Computed values

orthorhombic Ba-Au-Zn compound Ba2Au3Zn (Fmmm, #69) / DFT (r2SCAN) / average Ba Bader charge 1.32 e / average Au Bader charge -0.89 e / average Zn Bader charge 0.03 e
η-CNi6W6 / DFT (r2SCAN) / formation energy -0.07 eV/atom
monoclinic CeCl4F2Rb2 (C2/m, #12) / r2SCAN+rVV10 shifted to the HSE06 gap / n(0) 1.70 / clamped-ion dielectric permittivity ε(∞) 2.91 / refractive index at a wavelength of 589 nm 1.75 / birefringence in the long-wavelength limit 0.119 / birefringence (λ = 589 nm) 0.156 / V-number 19
tetragonal Ca2MgPt3Si4 (calcium magnesium platinum silicide) (P-4m2, #115) / DFT (r2SCAN) / formation energy -0.87 eV/atom
tetragonal Mg-Ru-Bi compound MgRuBi (P4/nmm, #129), Ru-99 Moessbauer spectrometry / DFT (r2SCAN) / Ru isomer shift δ (vs. Ru metal) -0.68 mm/s / signed quadrupole coupling constant (QCC) of Ru 0.09 mm/s / zz component of the Ru electric-field-gradient tensor in its principal axis system 1.21 ×10²¹ V/m² / Ru quadrupolar asymmetry parameter η_Q 0.00
trigonal Mg-Ag-Zn compound Mg6AgZn2 (P-3m1, #164) / DFT (r2SCAN) / elastic constant C11 92.8 GPa / elastic constant C12 41.9 GPa / elastic constant C13 19.7 GPa / elastic constant C33 116 GPa / elastic constant C44 15.4 GPa / elastic constant C14 -15.0 GPa
La2Cu3Zn5 (Ibam) / DFT (r2SCAN) / imaginary part of the interband dielectric function at 0.5 eV 111 / imaginary part of the interband dielectric function at 0.75 eV 74 / imaginary part of the interband dielectric function at 1 eV 45 / imaginary part of the interband dielectric function at 1.25 eV 35 / imaginary part of the interband dielectric function at 1.5 eV 26 / imaginary part of the interband dielectric function at 2 eV 15
tetragonal Cl3Cs2IPb (I4mm, #107) / r2SCAN shifted to the HSE06 gap + SOC / n(0) 1.88 / clamped-ion dielectric permittivity ε(∞) 3.53 / refractive index at a wavelength of 589 nm 2.01 / birefringence in the long-wavelength limit 0.023 / birefringence (λ = 589 nm) 0.030 / absorption threshold for vertical transitions at α = 1 μm⁻¹ 2.35 eV
orthorhombic MnScGaS4 (manganese scandium gallium sulfide) (Pnma, #62) / DFT (r2SCAN) / magnetization M 0.00 μ_B/atom
Rb2GeO3 (P21/c) / DFT (r2SCAN) / average atomic basin volume of rubidium from Bader analysis 26.8 Å3 / average atomic basin volume of germanium from Bader analysis 8.5 Å3 / average atomic basin volume of oxygen from Bader analysis 18.7 Å3
PrRhIn5 (P4/mmm) / DFT (r2SCAN) / zz component of the Rh electric-field-gradient tensor in its principal axis system -0.48 ×10²¹ V/m² / Rh quadrupolar asymmetry parameter η_Q 0.00
monoclinic AtBr4Cs (C2/c, #15) / r2SCAN+rVV10 / V/N 38.2 Å3/atom
monoclinic Na2Sr3Cl8 (sodium strontium chloride) (C2/m, #12) / r2SCAN+rVV10 / conduction-band effective mass 0.46 m0
monoclinic La3NiSi3 (lanthanum nickel silicide) (C2/m, #12) / DFT (r2SCAN) / density of states at the Fermi level 0.43 per eV per atom
monoclinic K2S7Sb4 (C2/c, #15) / r2SCAN+rVV10 shifted to the HSE06 gap / n(0) 2.65 / clamped-ion dielectric permittivity ε(∞) 7.03 / refractive index at a wavelength of 589 nm 2.94 / birefringence in the long-wavelength limit 0.363 / birefringence (λ = 589 nm) 0.497 / absorption threshold for vertical transitions at α = 1 μm⁻¹ 2.40 eV
triclinic Li3Pu2Br8 (lithium plutonium bromide) (P-1, #2) / r2SCAN+rVV10 / magnetization M 0.85 μ_B/atom